{"formula": "Bi2O2Se", "sg": "I4/mmm", "case": "(101) surface, 7.4 Å film", "xc": "PW91", "remark": "doubtful: it includes the strain energy of another functional's geometry", "surface energy [J/m²]": 0.54}
{"formula": "ordered Ga0.5Al0.5P", "sg": "R3m", "case": "(11-20) face, thickness t = 9.7 Å", "xc": "WC", "remark": "doubtful: it includes the strain energy of another functional's geometry", "surface energy [J/m²]": 0.98}
{"formula": "tetragonal LaC2", "sg": "I4/mmm", "case": "(001) surface, 9.8 Å film", "xc": "LDA", "remark": "doubtful: it includes the strain energy of another functional's geometry", "surface energy [J/m²]": 1.09}
{"formula": "α-PdTi", "case": "(001) face, thickness t = 9.8 Å", "xc": "r²SCAN", "remark": "doubtful: it includes the strain energy of another functional's geometry", "surface energy [J/m²]": 1.81}
{"formula": "ordered Sc0.8Al0.2N", "sg": "C2/m", "case": "(100) face, thickness t = 13.5 Å", "xc": "PBEsol", "surface energy [J/m²]": 3.61}
{"formula": "ordered Hf1.5Ti0.5NbN3", "sg": "C2/m", "case": "(100) face, thickness t = 20.0 Å", "xc": "r²SCAN", "remark": "doubtful: it includes the strain energy of another functional's geometry", "surface energy [J/m²]": 1.50}
{"formula": "β-FeB", "sg": "Pnma", "case": "(001) face, thickness t = 8.0 Å", "xc": "SevenNet-0 (machine-learned potential)", "surface energy [J/m²]": 2.39}
{"formula": "B3N2P", "sg": "Imm2", "case": "(100) face, thickness t = 6.9 Å", "xc": "LDA", "surface energy [J/m²]": 1.45}
{"formula": "Pb2RbAsBr2", "sg": "P-6m2", "case": "(11-20) face, thickness t = 4.3 Å", "xc": "r²SCAN", "surface energy [J/m²]": 0.22}
{"formula": "EuGe2-type CaSi2", "sg": "P-3m1", "case": "(11-20) face, thickness t = 7.8 Å", "xc": "PET-OMAD-S (machine-learned potential)", "surface energy [J/m²]": 0.77}
{"formula": "α-Ti", "sg": "P63/mmc", "case": "(10-10) face, thickness t = 7.6 Å", "xc": "PBEsol", "remark": "doubtful: it includes the strain energy of another functional's geometry", "surface energy [J/m²]": 2.18, "expt.": "Ti (P63/mmc): mean surface energy 1.7 J/m²"}
{"formula": "ordered Ga0.5Al0.5As", "sg": "Cm", "case": "(010) face, thickness t = 6.0 Å", "xc": "PBEsol", "surface energy [J/m²]": 0.79}